Calculated properties

## Cs3BP2 (C2/c), (110) surface, 19.8 Å film
PBEsol results
electron affinity χ: 1.13 eV

## tetragonal Au2Zr (I4/mmm, no. 139)
HSE06 results
remark: doubtful: it includes the strain energy of another functional's geometry
heat of formation: -0.61 eV/atom

## tetragonal InPd2Hf (P4/mmm, no. 123), neutral indium antisite on the palladium site (In(Pd)), 32-atom cell, μ_i = μ_i(pure element)
MACE-MPA-0 (machine-learned potential) results
E_f: 1.56 eV

## monoclinic Al3Ga2N5(001) surface (C2/m, no. 12), 9.2 Å thin film
r²SCAN results
ionization energy: 5.02 eV

## monoclinic Ga2In2S3Se3(100) surface (C2, no. 5), 19.0 Å thin film
HSE06 results
calculated smallest direct gap: 1.055 eV

## monoclinic AlGa2As3(100) surface (C2, no. 5), 18.0 Å thin film
r²SCAN results
specific surface energy: 0.81 J/m²

## CuSbF6 (Fm-3m), Ge substituting for Sb, 1 in 4
PET-OMat-S (machine-learned potential) results
substitution energy: 0.03 eV

## tetragonal Al2BP2As (I-4m2, no. 119)
PET-OMAD-S+D3(BJ) (machine-learned potential) results
remark: without LO-TO splitting
top zone-centre optical mode: 639 cm⁻¹

## monoclinic AlIn3Cu4O8 (C2/m, no. 12), neutral vacant indium site (Vac(In)) (site 1 of 2), 32 atoms/cell
r²SCAN results
total spin moment per cell: 3 μB
largest local spin magnetic moment μ_spin: 0.352 μB

## TiSi3C4 (Cm)
HSE06 results
volume per atom: 10.9 Å^3/atom

## tetragonal AlGa4Cu3La2 (P-4m2, no. 115), neutral lanthanum antisite on the gallium site (La(Ga)) (site 1 of 3), 30-atom cell, μ_i = μ_i(pure element)
HSE06 results
remark: doubtful: it includes the strain energy of another functional's geometry
E_f: 2.05 eV

## CsReF6 (R-3)
r²SCAN results
largest local spin magnetic moment μ_spin: 1.680 μB